Computed values

A surface Zr atom (bonded to 6 O, and to O of the adsorbate; 1.8 Å below the adsorbate-free surface's top heavy atom) beside reacted MeSO3H (split into CH3O3S (on Zr) and H (on O)) on hydroxylated m-ZrO$_{2}$($\bar{1}$11) slab with 4.5 bridge-bonded OH per nm² of surface (coverage 0.75 per nm²) was studied in PBEsol ΔSCF on r2SCAN+rVV10 geometries (remark: its lab check passed, but had no case like this; its calibration, in a metal, may not carry over; other products may be lower; less sure for a transition metal in a compound), where its core-level Zr 3d5/2 binding energy (from the vacuum level of the adsorbate-free surface, calibrated to one measured line) equals 185.94 eV.
Within RPBE//rev-vdW-DF2, the reaction CH3CHCH2* → CH2CHCH2* + H* on Mo(110) is found to have an activation barrier from the adsorbed reactant of 0.44 eV and an energy of the transition state relative to the gas-phase reactant of -0.28 eV.
Within HISS + transition-state theory with a kT/h prefactor, an N(Si)2 dangling-bond defect near the Si(001)/Si$_{4}$O$_{5}$N$_{2}$ interface (4.6 Å into the amorphous Si4O5N2 from interface 2, total charge 0, reaction: N-H + H′2 → N-H′ + HH′) (remark: one path at one site in one model; the reactants have a lower arrangement; not checked against measurements) is found to have a log10 of the zero-point-corrected forward rate per second (at 125 °C) of -29.1 and a log10 of the zero-point-corrected forward rate per second (at 400 °C) of -11.7.
Within HISS + transition-state theory with a kT/h prefactor, vacant O site near the boundary between non-crystalline HfO$_{2}$ and non-crystalline InGaZn$_{4}$O$_{7}$ (6.6 Å into the amorphous InGaZn4O7 from interface 2, total charge +1, reaction: H in the O vacancy → the vacancy + H on a nearby anion) (remark: one path at one site in one model; an end point may not be fully relaxed; the products have a lower arrangement; not checked against measurements) is found to have a log10 of the zero-point-corrected reverse rate per second (at 125 °C) of 2.4 and a log10 of the zero-point-corrected reverse rate per second (at 400 °C) of 6.9.
Within rev-vdW-DF2, the elementary step CHNH$_{2}$* → CNH$_{2}$* + H* at the Al/Co-terminated (110) surface of CoAl (remark: not checked against measurements) is found to have a reaction energy (each species adsorbed separately) of -1.00 eV.
The 30° Shockley partial dislocation in ZnTe (F$\bar{4}$3m) (Burgers vector 1/6⟨112⟩, line along ⟨110⟩, glide plane (111), core structure: glide set, unreconstructed, dipole array with cores 20 Å apart) was studied in r2SCAN (remark: not checked against measurements), where its core energy (core radius b, mean of the Te and Zn cores) equals 0.124 eV/Å, its line energy (core, elastic and stacking fault parts, mean of the Te and Zn cores) equals 0.286 eV/Å, its prelogarithmic elastic factor equals 0.082 eV/Å and its excess volume per unit length (mean of the Te and Zn cores) equals 1.9 Å³/Å.
Within r2SCAN-D4/SMD//B3LYP-D4, the aqueous cleavage of the Si-N bond of Si(OH)3-N(SiH3)2 (a cluster model of silicon nitride) by HO2⁻ (keeping its O-O bond) (3 further explicit waters, etchant at 1 mol/L, associative path) (remark: this method missed its lab check; ωB97M-V's Si-N barriers are far below those from measured etch rates) is found to have a Gibbs energy barrier at 25 °C (largest rise from the reactants or any minimum reached first) of 68.0 kJ/mol and a log10 of the Eyring rate per bond in s⁻¹ (25 °C, 1 mol/L of etchant) of 0.9.
the gas-phase dissociation Zr(allyl)Cl3⁻ → ZrCl3 + allyl⁻ was studied in ωB97M-V//ωB97X-D3(BJ) (remark: not checked against measurements), where its dissociation energy at 0 K equals 3.90 eV.
Within B2GP-PLYP-D3(BJ)//ωB97X-D3(BJ), gaseous Ti(C5Me5)⁺ (triplet, cation of: (pentamethylcyclopentadienyl)titanium) (remark: the singlet is spin-contaminated, so the true gap is probably about twice this) is found to have an electronic energy of the singlet relative to the triplet of 0.38 eV.
The La$_{Hf}$ defect in HfZrO$_{4}$ (Pc) (polar orthorhombic phase, Hf and Zr in alternate (001) planes, charge +2, spin 3/2, about C1 symmetry, nucleus: O with 1 O at 2.08 Å, 1 Hf at 2.11 Å, 1 Zr at 2.11 Å and 1 La at 2.32 Å, 5.2 Å from the atom with the most spin) was studied in r2SCAN on HSE06 geometries (remark: a lower, rearranged state exists; the defect's images may have set the spin's place), where its quadrupole coupling eQVzz/h of ¹⁷O equals -7.97 MHz and its net spin on the atom (in its Voronoi cell) equals 0.490 electrons.
The Al$_{Zn}$-V$_{In}$ complex in InGaZnO$_{4}$ (P2/m) (Ga and Zn ordered in rows, charge -2, on the In site with 6 O at 2.15 to 2.21 Å, atom: Al with 4 O at 1.75 to 1.83 Å, part of the defect) was studied in PBEsol ΔSCF on r2SCAN geometries (remark: such values missed their lab check, which had only other elements), where its core-level Al 2p binding-energy shift (relative to Al on Ga's site at charge 0) equals -0.39 eV.
Within RPBE-D3//r2SCAN+rVV10, β-phase Si$_{3}$N$_{4}$(0001) with 6.0 NH$_{2}$ and 6.0 NH per square nanometre and SiH$_{3}$Cl adsorbed on it (coverage 0.67 per nm², intact) (remark: not checked against measurements) is found to have an adsorption energy (negative if bound) of -0.47 eV.